{"compound": "NaRhF6", "space_group": "No. 225", "method": "DFT (PBEsol)", "remark": "doubtful: the average over energy may be far from the value at the Fermi level itself, and can even change the other way", "density of states within about 0.4 eV of the Fermi level [states/eV per atom]": 0.532}
{"compound": "CdGePAs(010)", "space_group": "No. 9", "system": "16.5 Å thick film", "method": "PBEsol+D3(BJ)", "electron affinity [eV]": 4.4}
{"compound": "TaSbO5", "space_group": "Pmc21", "method": "DFT (PBEsol)", "remark": "doubtful: the cells may differ in a second way, such as a distortion that only some of them made, so their differences needn't come from the stated change", "mean distance to the nearest neighbour [Å]": 1.923, "lattice constant a [Å]": 3.834, "lattice constant b [Å]": 3.865, "lattice constant c [Å]": 13.02}
{"compound": "ScAgF4", "space_group": "No. 14", "method": "r²SCAN+D3(BJ)", "remark": "doubtful: it includes the strain energy of another functional's geometry", "formation energy [eV/atom]": -3.2}
{"compound": "Y4SiSb2", "space_group": "No. 122", "system": "Lu at the Y position, 1 out of 16", "method": "SevenNet-0 (machine-learned potential)", "substitution energy [eV]": 0.2}
{"compound": "FeAu4(001)", "space_group": "No. 139", "system": "9.9 Å thick film", "method": "HISS", "work function [eV]": 5.0}
{"compound": "V5Cu", "space_group": "Cmmm", "system": "(010) surface, 6.0 Å film", "method": "BEEF-vdW", "remark": "doubtful: it includes the strain energy of another functional's geometry", "surface energy [J/m2]": 3.0}
{"compound": "LiBaP", "space_group": "No. 194", "system": "neutral Li vacancy, 24 atoms per supercell", "method": "HSE06 hybrid DFT", "calculated widest gap near the Fermi level [eV]": 1.528, "calculated gap between filled and empty levels [eV]": 0.000}